wurtzite Si0.5Ge0.5
functional: GGA-PBEsol
volume: 21 Å³/atom

Zr2SiGeO8 in No. 47
functional: MACE-MPA-0 (machine-learned potential)
volume: 11 Å³/atom

InGa4AlSb6 in No. 8
functional: GGA-PBE
volume: 31 Å³/atom

ordered In0.5Ga0.5As in No. 166, -0.8% (0001) biaxial strain
functional: GGA-PBE
volume: 22 Å³/atom